First-principles data

- Ni(110) without adsorbates, recoil ejection of Ni from the surface, outward normal recoil of the highest atom, an Ni with 7 Ni-Ni surface bonds, cell area 0.68 nm², 0 K: r2SCAN mean length of the Ni-Ni bonds anchoring it to the surface, before the kick 2.41 angstrom, atoms-in-molecules (AIM) charge on the kicked Ni before the impulse 0.03 e, pre-recoil average Bader net charge of the nickel atoms bonded to it -0.01 e